{"compound": "GaZn2Zr", "space_group": "P4/mmm", "method": "optB86b-vdW", "formation energy [eV per atom]": -0.45}
{"compound": "Pb6S5Te", "space_group": "C2/m", "method": "HSE06", "remark": "doubtful: it includes the strain energy of another functional's geometry", "formation energy [eV per atom]": -0.51}
{"compound": "GaNbTiC", "space_group": "P63mc", "method": "LDA", "volume [Å³ per atom]": 13.5}
{"compound": "Cs2Rb2AuI2Br", "space_group": "Cmmm", "method": "r2SCAN", "electron effective mass [electron masses]": 0.76}